Calculated properties

Formula & Space group & System & Theory & Result \\
\hline
PbBi2Te7 & P-3m1 & - & r2SCAN+rVV10 & ρ_calc 7.28 g/cc; decomposition energy ΔEd (compound minus competing phases) 36 meV per atom; crystal binding energy relative to isolated atoms 2.77 eV/atom \\
trigonal zirconium rhodium nitride (Zr₂Rh₂N) & P3̄m1 & (0001) surface plane & r2SCAN meta-GGA & electron work function 4.03 eV \\
rhombohedral MgIn₁₀Se₁₀S₆ & R3m & - & r2SCAN meta-GGA & net magnetization 0.00 μB/atom \\
tetragonal iridium platinum copper silicide (Ir₃Pt₁₉Cu₂Si₁₂) & P4̄2m & - & r2SCAN meta-GGA & bulk modulus K 228 GPa \\
orthorhombic SmBS₃ & Pna2₁ & - & r2SCAN meta-GGA & ρ_calc 4.29 g/cc; decomposition energy ΔEd (compound minus competing phases) -11 meV per atom \\
triclinic Rb₃₁BaAcTi₇O₃₂ & P1 & - & r2SCANh & ρ_calc 4.07 g/cc; decomposition energy ΔEd (compound minus competing phases) 17 meV per atom \\
rhombohedral silver copper rhenium chloride (AgCuReCl₆) & R3 & - & HSE06 hybrid DFT & computed band gap 2.40 eV \\
monoclinic LiAgZn₄Al₂O₈ & Pc & - & r2SCAN meta-GGA & enthalpy of formation -2.04 eV/atom \\
monoclinic Na₄LiCu₅O₆F₂ & P2₁/m & (0 0 1) surface plane & r2SCAN meta-GGA & γ_surf 0.26 J/m² \\
cubic perovskite SrTaO₃ & Pm3̄m & (1 1 1) surface plane & r2SCAN meta-GGA & γ_surf 1.43 J/m² \\
cubic radium protactinium oxide (Ra₂Pa₂O₇) & Fd3̄m & - & r2SCAN meta-GGA & elastic shear modulus 53 GPa; elastic modulus (E) 138 GPa \\
Ba3Ge2Bi3(OH)3 & C2/m & - & HSE06 hybrid DFT & computed band gap 0.27 eV \\